First-principles data

crystal & symmetry & system & theory & result & experiment \\
\hline
Hf3In & P63/mmc & - & LAK & reflectivity R(λ = 589 nm) 47.93 %; index of refraction n for 589 nm light 2.887; imaginary part of the refractive index at 589 nm 2.659; index of refraction n for 193 nm light 1.635; imaginary part of the refractive index at 193 nm 1.977 & - \\
Tl$_{2}$Ni$_{3}$Se$_{2}$ & R$\bar{3}$m, rhombohedral & - & DFT-PBEsol & reflectivity R(λ = 589 nm) 46.30 %; index of refraction n for 589 nm light 3.228; imaginary part of the refractive index at 589 nm 2.483; index of refraction n for 193 nm light 1.286; imaginary part of the refractive index at 193 nm 2.241 & - \\
cubic GeTe & - & - & r2SCAN+rVV10 & reflectivity R(λ = 589 nm) 77.95 %; imaginary part of the refractive index at 589 nm 6.276; index of refraction n for 193 nm light 1.874; imaginary part of the refractive index at 193 nm 1.475 & GeTe (distorted rock-salt, R3m): refractive index 6 (electronic part, low-frequency (long-wavelength) limit) \\
BiAuCa & P6$_{3}$mc, hexagonal & +1.5% biaxial strain in the (0001) plane & DFT (r2SCAN) & reflectivity R(λ = 589 nm) 51.42 %; index of refraction n for 589 nm light 4.436; imaginary part of the refractive index at 589 nm 2.642; index of refraction n for 193 nm light 1.287; imaginary part of the refractive index at 193 nm 2.050 & - \\